Within r²SCAN, NaBiZr$_{2}$O$_{6}$ in P4mm, No. 99 is found to have an atomic volume of 14 Å3/atom.
RhCo in P3m1 (P3m1 order with 38% unlike pairs) was studied in MACE-MPA-0 (machine-learned potential), where its E$_{f}$ equals 0.1 eV/atom.
WPI in P-6m2, No. 187 (at 1 GPa) was studied in r2SCAN+rVV10, where its density of states N(E) averaged over approximately E$_{F}$ ± 0.2 eV equals 0.650 states/eV per atom.
Within PBE+D3(BJ), 1T-HfS2 in P-3m1 (+2% uniaxial strain along [11-20], other dimensions held) is found to have a lowest optical phonon frequency at Γ (imaginary shown as negative) of 145.8 cm^-1.